Simulation summary

formula; symmetry; case; theory; remark; result
fcc Li(001) surface; -; 10.8 Å thick; GGA-PBEsol; -; "average nearest-neighbor distance ⟨dNN⟩ 3.047 Å; slab thickness d between the centres of the outermost atoms 8.669 Å; min. internuclear distance 3.042 Å"
CaFe2PAs; I4mm; (100) surface, 5.9 Å film; GGA-PBE; doubtful; "average nearest-neighbor distance ⟨dNN⟩ 2.356 Å; slab thickness d between the centres of the outermost atoms 4.167 Å; min. internuclear distance 2.108 Å"
Te; -; (0001) film, about 14 Å thick; GGA-PBE; doubtful; "average nearest-neighbor distance ⟨dNN⟩ 2.848 Å; geometric thickness (center to center of the outermost atoms) 11.02 Å"
211 MAX phase Nb2AlC(10-10) surface; -; 10.7 Å thick; GGA-PBEsol; -; "average nearest-neighbor distance ⟨dNN⟩ 2.300 Å; slab thickness d between the centres of the outermost atoms 9.360 Å; min. internuclear distance 2.111 Å"
Cd5HgS6; Cm; (010) surface, 12.6 Å film; r²SCAN; -; "average nearest-neighbor distance ⟨dNN⟩ 2.502 Å; slab thickness d between the centres of the outermost atoms 10.87 Å; min. internuclear distance 2.467 Å"
monoclinic ZrTiSn2S8; P2, #3; two-dimensional crystal, 2-layer stack; PBE+D3(BJ); -; "average nearest-neighbor distance ⟨dNN⟩ 2.473 Å; geometric thickness (center to center of the outermost atoms) 8.748 Å; mean interlayer distance 5.770 Å"
monoclinic ZrTiP2Cl2; Pm, #6; two-dimensional crystal, 3-layer stack; r2SCAN+D3(BJ); -; "average nearest-neighbor distance ⟨dNN⟩ 2.481 Å; geometric thickness (center to center of the outermost atoms) 15.04 Å; mean interlayer distance 6.005 Å"
rhombohedral GeSb2SeTe3; R3m, #160; two-dimensional crystal, 1L; rev-vdW-DF2; -; "average nearest-neighbor distance ⟨dNN⟩ 2.924 Å; geometric thickness (center to center of the outermost atoms) 11.04 Å; cell length a 4.178 Å"
Co2Si-type Sr2Ge(110) surface; -; 8.8 Å thick; GGA-PBE; -; "average nearest-neighbor distance ⟨dNN⟩ 3.123 Å; slab thickness d between the centres of the outermost atoms 7.529 Å; min. internuclear distance 3.042 Å"
NaGdSSe; R3m; (11-20) surface, 6.1 Å film; GGA-PBEsol; -; "average nearest-neighbor distance ⟨dNN⟩ 2.725 Å; slab thickness d between the centres of the outermost atoms 4.291 Å; min. internuclear distance 2.598 Å"
CoNiGeSi; P4mm; (110) surface, 6.6 Å film; LDA; -; "average nearest-neighbor distance ⟨dNN⟩ 2.297 Å; slab thickness d between the centres of the outermost atoms 4.639 Å; min. internuclear distance 2.188 Å"
tetragonal LaRu2As2(100) surface; I4/mmm, #139; 6.3 Å thick; GGA-PBEsol; -; "average nearest-neighbor distance ⟨dNN⟩ 2.530 Å; slab thickness d between the centres of the outermost atoms 4.399 Å; min. internuclear distance 2.329 Å"
Ni2GeSi; Pmc21; (010) surface, 16.9 Å film; GGA-PBEsol; -; "average nearest-neighbor distance ⟨dNN⟩ 2.283 Å; slab thickness d between the centres of the outermost atoms 15.49 Å; min. internuclear distance 2.211 Å"
TiSi2; -; (001)-oriented film, around 8 angstroms thick, outermost titanium swapped out for hafnium; GGA-PBEsol; -; "average nearest-neighbor distance ⟨dNN⟩ 2.565 Å; geometric thickness (center to center of the outermost atoms) 6.735 Å; nearest-neighbour separation between a substitutional atom and the host film 2.684 Å"
MgZnO2; R3m; (11-20) surface, 6.5 Å film; GGA-PBEsol; -; "average nearest-neighbor distance ⟨dNN⟩ 1.903 Å; slab thickness d between the centres of the outermost atoms 4.895 Å; min. internuclear distance 1.850 Å"
orthorhombic ordered Ge0.5Si0.5O2(110) surface; C2221, #20; 5.0 Å thick; GGA-PBEsol; -; "average nearest-neighbor distance ⟨dNN⟩ 1.672 Å; slab thickness d between the centres of the outermost atoms 2.372 Å; min. internuclear distance 1.637 Å"